Calculated properties

r²SCAN predicts that the (031) surface of Pa3O [Immm] has a surface formation energy of 1.43 J m⁻². the study of adsorption in HSE06 (starting from r2SCAN's structures) predicts that the (001) α-ZnP₂ surface has an energy of adsorption of CO from the Heyd–Scuseria–Ernzerhof (HSE06) functional of -0.30 eV. r²SCAN gives Ni5Ge2 [Cmmm] an average volume per atom of 11.2 Å³/atom. r²SCAN predicts that Ti7V2Sn2C6N2 [P-3m1] has an average volume per atom of 11.5 Å³/atom. HSE gives Al₇Ag₁₅GdLiB₈O₃₂ [#1] a calculated bandgap of 2.28 eV. DFT-LDA predicts that Nb₂TiS₆ [#164] has an average volume per atom of 17.5 Å³/atom. r2SCAN+U gives Cr3Sb5O16 [Cc] a largest local moment of 2.43 μB, a magnetization of 0.00 T and a FM stabilisation energy against the most favourable competing order of -6 meV per magnetic atom. r2SCAN+rVV10 predicts that VCuTl₂Te₄ [#70] has a formation energy from the elements of -0.28 eV/atom. HSE gives ZnCa₃O₄ [#217] a calculated minimum vertical gap between the valence and conduction bands of 4.93 eV. r²SCAN gives Ga₂BeN₂ [#156] a density of 5.36 g/cm³, a decomposition energy (negative if stable) of 264 meV atom⁻¹ and a cohesive energy of the solid of 4.30 eV/atom. HSE predicts that Hg₃S₂F₂ [#199] has a calculated minimum vertical gap between the valence and conduction bands of 3.40 eV. r²SCAN predicts that the (312̄) ZrLu₄N₄ surface [#12] has a work function φ of 2.43 eV. r2SCAN+rVV10 gives the (111) surface of CsLiMoO4 [F-43m] (remark: may be polar) a surface formation energy of 0.48 J m⁻². r²SCAN predicts that Pd5Pt4Bi [I4/mmm] has a density of 15.89 g/cm³, a decomposition energy (negative if stable) of 17 meV atom⁻¹, a cohesive energy of the solid of 4.65 eV/atom and a total DOS at the Fermi energy of 0.96 per eV per atom. RPBE predicts that the (211) ThPd₁₂La₃S₁₆ surface [#202] has a RPBE adsorption energy of O of 0.52 eV, a ΔE_CO* (RPBE) of -0.80 eV and a RPBE ΔΔE_ads (O − CO) of 1.33 eV. r²SCAN gives Ga₂Nd₂SrO₇ [#9] a density of 6.96 g/cm³. r²SCAN gives Ga₂₂ZnZrAs₂₄ [#1] a shear modulus of elasticity of 42 GPa and a Young modulus of 105 GPa. HSE gives Mg₃Se₂S [#194] an average volume per atom of 19.5 Å³/atom. r²SCAN gives W₁₉KN₃₀ [#174] an average volume per atom of 11.7 Å³/atom. HSE predicts that BaSi2O5 [C2/c] has a calculated minimum vertical gap between the valence and conduction bands of 6.57 eV. r²SCAN gives WNa₂O₄ [#227] a magnetization M of 0.00 μ_B/atom. r2SCAN+rVV10 gives Sc₄Cs₂O₇ [#14] a density of 4.66 g/cm³, a decomposition energy (negative if stable) of 10 meV atom⁻¹ and a cohesive energy of the solid of 6.29 eV/atom. r²SCAN predicts that the (0001) BePt₈Ni₃ surface [#164] (slab: large) has a r²SCAN ΔE_ads(F) of 0.76 eV. r²SCAN predicts that CoWSi [#62] has a transport spin polarization (negative if minority spins dominate) of 0.00 %, a minimum plasma frequency over all directions of 1.94 eV, a ħω_p (largest principal component) of 2.19 eV, a resistivity × mean free path (ρλ) of 25.7 10⁻¹⁶ Ω m², a minimum ρλ over the transport axes of 24.0 10⁻¹⁶ Ω m² and a ρ × λ (worst-case axis) of 29.8 10⁻¹⁶ Ω m². r²SCAN gives Ga₂MgN₂ [#194] an average volume per atom of 11.6 Å³/atom. r²SCAN predicts that Ta₂₄BeBa₅O₆₆ [#143] has a density of 7.92 g/cm³, a decomposition energy (negative if stable) of 29 meV atom⁻¹ and a cohesive energy of the solid of 7.24 eV/atom. r²SCAN predicts that FeGe₃ [#2] has a density of 7.17 g/cm³, a decomposition energy (negative if stable) of 277 meV atom⁻¹, a cohesive energy of the solid of 3.82 eV/atom and a total DOS at the Fermi energy of 0.24 per eV per atom. r²SCAN gives the (112) Cu₃AgBa₄S₄F₄ surface [#111] a surface formation energy of 0.45 J m⁻². GGA-PBEsol predicts that Ta₃Sc₆C₆S₂Br [#164] has an average volume per atom of 13.5 Å³/atom. r²SCAN predicts that Pt₄Si₇ [#194] has a calculated bandgap of 0.00 eV. r²SCAN predicts that WYbO₄ [#60] has a magnetization M of 0.00 μ_B/atom. r²SCAN predicts that Ca₃Si₂B₁₅ [#65] has a density of 2.47 g/cm³, a decomposition energy (negative if stable) of 26 meV atom⁻¹, a cohesive energy of the solid of 5.85 eV/atom and a total DOS at the Fermi energy of 0.07 per eV per atom.